gaseous SbCl2(NMe2) was studied in PBE0-D3(BJ), where its minimum Sb-Cl distance from the central atom to a ligand equals 2.347 angstrom, its longest Sb–Cl coordination distance at the Sb center equals 2.375 angstrom, its Sb-N bond distance, center to ligand equals 1.989 angstrom, its partial charge on the central Sb from IAO population analysis equals 1.09 e and its net Bader charge on the Sb center equals 1.61 e. gaseous SbCl2(NCO)⁻ (doublet, anion of: dichloro(isocyanato)antimony) was studied in ωB97X-D3(BJ), where its min. Sb-Cl distance (centre to ligand) equals 2.559 angstrom, its longest Sb(center)–Cl(ligand) distance equals 2.591 angstrom, its R_Sb–N equals 2.044 angstrom, its Cl–Sb–Cl angle equals 175 degrees, its smallest angle subtended at antimony by its chlorine and nitrogen neighbours equals 87 degrees and its max. bond angle Cl-Sb-N equals 88 degrees. gaseous SbCl2(NH2) was studied in PBE0-D3(BJ), where its minimum Sb-Cl distance from the central atom to a ligand equals 2.340 angstrom, its longest Sb–Cl coordination distance at the Sb center equals 2.368 angstrom, its Sb-N bond distance, center to ligand equals 1.997 angstrom, its partial charge on the central Sb from IAO population analysis equals 1.12 e and its net Bader charge on the Sb center equals 1.62 e. gaseous SbCl3(NMe3) was studied in PBE0-D3(BJ), where its minimum Sb-Cl distance from the central atom to a ligand equals 2.355 angstrom, its longest Sb–Cl coordination distance at the Sb center equals 2.392 angstrom, its Sb-N bond distance, center to ligand equals 2.649 angstrom, its partial charge on the central Sb from IAO population analysis equals 1.06 e and its net Bader charge on the Sb center equals 1.62 e.